First-principles data

When a two-dimensional crystal of TiSnPtS6 (#146) (2 layers) is calculated with r²SCAN+D3(BJ), the mean electron effective mass is 1.00 electron masses.